Simulation summary

compound; case; functional; remark; Ead (negative values indicate attraction to the surface) [eV]
Ge(OMe)4 adsorbed on hydroxylated α-Al2O3(0001), with 15.3 bridging OH per nm²; coverage 0.73 per nm², intact; r²SCAN+rVV10; not checked against measurements; -1.01